First-principles data

Crystal	Symmetry	Method	Result
BaPtSi3	I4mm	PBEsol	DOS within ~0.2 eV of E_F 0.332 states/eV per atom
TaMoN	P4/nmm	vdW-DF3-opt2	DOS within ~0.2 eV of E_F 0.270 states/eV per atom
TaMo3	Immm	PBEsol	DOS within ~0.2 eV of E_F 0.471 states/eV per atom; Fermi velocity averaged over the Fermi surface 7.552 10⁵ m/s
A15 Zr3Sn	-	r2SCAN-L	DOS within ~0.2 eV of E_F 1.425 states/eV per atom